DFT results

* α-AlF3(11-20), top Al atom (originally bonded to 5 F) carrying 2 NMe2 (the surface has 2 F fewer), 1.39 nm² cell: r²SCAN+rVV10 (remark: a state may be metastable) Bader charge of the Al atom 2.60 e, total Bader charge of the ligands -1.54 e, outward displacement of the Al atom 0.04 Å, length of the Al atom's shortest bond to the surface 1.87 Å, number of the Al atom's remaining bonds to the surface 3